With r2SCAN, we obtain for Fe migration along the Σ5 (210)[001] symmetric tilt grain boundary in fcc Cu (remark: this method missed its lab check; may depend on the cell's width) an activation energy including any defect formation (along [001]) of 0.86 eV, an activation energy including any defect formation (along [1-20]) of 0.88 eV, an activation energy in the easiest direction minus the bulk's of -1.07 eV and an activation energy in the easiest direction minus the bulk's, plus the segregation energy of -1.15 eV.